First-principles data

interstitial nitrogen just below the tungsten (110) surface, N areal density 1.8 nm⁻², energetically preferred site between 2.15 and 4.3 Å deep by r²SCAN+rVV10 on rescaled rev-vdW-DF2 geometries (remark: the same calculation in rev-vdW-DF2 missed its lab check on pure metals) -> absorption energy (N taken from gaseous NH3 minus 3/2 H2, negative if exothermic) 2.28 eV, energy relative to N on the surface 3.38 eV
InGaZnO₄ in a low-density amorphous state at 4.75 g/cm³, Zn atom (bonded to 5 O; 2.75 Å from the defect) at interstitial H (charge +1; as a hydroxyl; nearest metals In at 2.6 Å, In at 2.6 Å, Zn at 2.8 Å, In at 2.8 Å and Zn at 3.0 Å) by r2SCAN meta-GGA (remark: such values missed their lab check; a learned potential made the glass) -> quadrupole coupling C_Q of ⁶⁷Zn -14.7 MHz, field-gradient asymmetry η 0.79
CH₂CH* -> C₂H₂* + H* on γ-TiAl(110) with Al termination by optB88-vdW//rev-vdW-DF2 (remark: the same calculation in rev-vdW-DF2 missed its lab check) -> activation barrier from the adsorbed reactant 0.39 eV
Ru monomer on Cu(111) by RPBE (remark: the same calculation in r2SCAN+rVV10 missed its lab check on barriers) -> hopping diffusion barrier in the easiest direction 0.011 eV
amorphous indium gallium zinc oxide with an atomic ratio of In:Ga:Zn = 5:1:3, O atom (bonded to 2 In, 1 Ga and 1 Zn; 3.03 Å from the defect) at an O vacancy (charge 0; the missing O was bonded to 2 In, 1 Ga and 1 Zn; nearest metals Ga at 1.7 Å, Zn at 1.7 Å, In at 2.5 Å, In at 3.0 Å and Ga at 3.5 Å) by r2SCAN meta-GGA (remark: not checked against measurements; a learned potential made the glass; with the core hole its sign may differ) -> initial-state O 1s binding-energy shift (relative to its element's mean in the defect-free film) 0.88 eV, initial-state O 1s binding-energy shift (relative to the same atom without the defect) -0.01 eV
Zn/O co-doped Al₀.₇₅Sc₀.₂₅N (4.17% Zn on metal sites, 4.17% O on anion sites) constrained to the flat-layered hexagonal geometry, zero pressure, one Al₃₄Sc₁₂Zn₂N₄₆O₂ SQS by DFT-LDA (remark: the same calculation in HSE06 missed its lab check) -> calculated band gap (counting any defect levels) 1.75 eV
NiRhAs (P4/nmm), r2SCAN structure by r2SCAN meta-GGA -> product ρλ of resistivity and mean free path (constant mean free path, along a) 26.0 ×10⁻¹⁶ Ω m², product ρλ of resistivity and mean free path (constant mean free path, along c) 38.6 ×10⁻¹⁶ Ω m², product ρλ of resistivity and mean free path (constant mean free path, from the conductivity's mean over directions) 29.2 ×10⁻¹⁶ Ω m²
ferroelectric LiTaO3 (R3c), Si on O's site by DD-RSH-CAM -> transition level above valence band (+4/+2) 5.23 eV, transition level below conduction band (+4/+2) 1.39 eV, transition level above valence band (+2/0) 5.50 eV, transition level below conduction band (+2/0) 1.13 eV, transition level above valence band (0/-2) 5.59 eV, transition level below conduction band (0/-2) 1.03 eV
amorphous In-Ga-Zn oxide (In:Ga:Zn = 4:2:3), O atom (bonded to 1 In, 1 Ga and 2 Zn; 3.18 Å from the defect) at interstitial H (charge +1; as a hydroxyl; nearest metals Zn at 2.4 Å, Zn at 2.5 Å, Ga at 2.6 Å, In at 2.7 Å and In at 2.8 Å) by r2SCAN meta-GGA (remark: not checked against measurements; a learned potential made the glass; without the cell's charged background, about 0.2 eV higher per unit of positive charge; with the core hole its sign may differ) -> initial-state O 1s binding-energy shift (relative to its element's mean in the defect-free film) 0.38 eV, initial-state O 1s binding-energy shift (relative to the same atom without the defect) 0.10 eV
monoclinic (P21/c) ZrO2 with Yb on 6.25% of the cation sites and compensating vacancies on 1.56% of the O sites, stress-free, one quasi-random Zr30Yb2O63 cell by r²SCAN+rVV10 (remark: not checked against measurements) -> shortest edge of the pseudocubic cell 5.146 Å, middle edge of the pseudocubic cell 5.238 Å, longest edge of the pseudocubic cell 5.304 Å
3C-SiC (F-43m), Zr on Si's site, neutral, 1e20 defects/cm³ by HSE06 (partly with r²SCAN force constants) + T-matrix and Boltzmann transport (remark: the same calculation in r2SCAN missed its lab check; may not be converged in the phonon mesh; from a small supercell, whose images affect the defect strongly) -> reduction of the lattice thermal conductivity at 300 K 61 %, added thermal resistivity at 300 K 2.8 m K/kW
Si₄O₅N₂ layer on the (001) surface of silicon, mean line of the regular O atoms inside the amorphous Si4O5N2 in a stack by HSE06 ΔSCF (remark: one small model of the interface) -> core-level O 1s binding energy (from the valence band maximum of Si, calibrated to one measured line) 532.01 eV
monoclinic HfO₂ (P2₁/c), V_O–S_O pair, charge state 0, at the O site coordinated by 3 Hf at 2.04–2.14 Å by r2SCAN meta-GGA -> Bader charge of Hf (one atom 3.0 Å from the defect's centre) 2.55 e, Bader charge of O (one atom 3.3 Å from the defect's centre) -1.36 e, Bader charge of O (one atom 3.4 Å from the defect's centre) -1.29 e, Bader charge of O (mean over 3 atoms 3.5 Å from the defect's centre) -1.34 e, Bader charge of Hf (one atom 3.7 Å from the defect's centre) 2.59 e, Bader charge of O (mean over 2 atoms 3.8 Å from the defect's centre) -1.33 e
a free-standing (001) film of 8 cation layers cut from polar orthorhombic (Pca21) Hf0.5Zr0.5O2, polar axis c, Hf and Zr in alternate planes, 1×2 cell, with 1 × (O²⁻ added on the positive face and O²⁻ taken off on the negative face) per 53 Å² cell by LDA on r²SCAN+rVV10 geometries (remark: not checked against measurements; rough, as the bare film leaves this phase) -> energy change from the bare film (per pair of charges put on the faces, negative if favorable) 0.822 eV
non-crystalline AlOF, reaction Al* + 3 F* + Hhfac(g) → Al vacancy + AlF2(hfac)(g) + HF(g) at a top Al atom (originally bonded to 4 F and 2 O), rebuilt surface, 1.39 nm² simulation cell by RPBE//r²SCAN+rVV10 (remark: r2SCAN+rVV10 missed its lab check on which materials etch; one site of one small amorphous model) -> overall reaction energy per atom removed 2.39 eV
clean Mo(110), W atom (in F5W; bonded to 5 F, and to 2 Mo of the surface) of the adsorbed product of the step WF6 → WF5* + F*, adsorbate coverage of 0.89 per nm² by RPBE ΔSCF on r²SCAN+rVV10 geometries (remark: its lab check passed, but had no case like this; its calibration, in a metal, may not carry over; the product may have lower forms; less sure for a transition metal in a compound) -> core-level W 4f7/2 binding energy (from the Fermi level, calibrated to one measured line) 32.81 eV
cubic TaC (Fm3̄m), Pt diffusion via vacancies, at a C lattice site with a paired C vacancy, rich limits bounded by the pure elements or by spontaneously forming vacancies, no competing compounds included by r2SCAN meta-GGA (remark: this method missed its lab check; diffusion in real samples may be far faster) -> activation energy of diffusion with equilibrium vacancies (Ta-rich) 3.30 eV, activation energy of diffusion with equilibrium vacancies (C-rich) 3.93 eV
amorphous In-Zn oxide (In:Zn = 1:1), O atom (bonded to 1 In and 2 Zn; 3.31 Å from the defect) at an O vacancy (charge +2; the missing O was bonded to 1 In and 3 Zn; nearest metals Zn at 2.0 Å, Zn at 2.2 Å, Zn at 2.5 Å, In at 2.6 Å and Zn at 3.4 Å) by LAK on r²SCAN geometries (remark: such values missed their lab check; a learned potential made the glass) -> quadrupole coupling C_Q of ¹⁷O 4.73 MHz
MoO(NH)Cl₂* → MoO(NH)Cl* + Cl* on the Mo/N-terminated β-Mo₂N(001) surface by optB88-vdW//rev-vdW-DF2 (remark: this method puts whole depositions too far uphill) -> reaction energy (each species adsorbed separately) 0.31 eV
Ru(CH2CHCCH2)(PhEt) adsorbed on Ru(10-15), PhEt: ethylbenzene by rev-vdW-DF2 (remark: this method missed its lab check; some starts fell apart, so it may be short-lived) -> formation energy (against Ru(s), CH4(g) and H2(g)) 7.76 eV
cubic CoSi (P2₁3), randomly located carbon interstitial defects (C_i), defect-to-lattice-site ratio 3.1:100 by GGA-PBEsol (remark: the interstitials may not be on their most stable site) -> density 6.74 g/cm³, volume change from the perfect crystal with as many sites (uncertain by 0.5 points or more) 2.5 %
Ge(001) surface with a 2×1 surface unit cell and H termination, reaction H* + H* → H2(g) (recombinative desorption; both atoms leave one Ge atom) with both atoms from the first of two neighbouring top atoms that aren't dimerised (GeH-H and SnH-H), 2.56 nm² surface cell by r²SCAN+rVV10 (remark: not checked against measurements; includes a rearrangement after desorption) -> desorption energy of the gaseous product -0.22 eV
Mo((CH3)3CN)2(CH3NCH2)(N(CH3)2) adsorbed on Si-terminated hexagonal MoSi2(10-11) by optB88-vdW//rev-vdW-DF2 (remark: the same calculation in rev-vdW-DF2 missed its lab check) -> formation energy (against Mo(s), CH4(g), NH3(g) and H2(g)) 7.61 eV
polar orthorhombic (Pca21) ZrO2 with Gd on 12.5% of the cation sites, Ti on 6.25% of the cation sites and compensating vacancies on 3.12% of the O sites, stress-free, one quasi-random Zr26Gd4Ti2O62 cell by HSE06 hybrid DFT (remark: not checked against measurements; the polar phase is strongly distorted; 4f levels left out) -> calculated band gap (counting any defect levels) 4.68 eV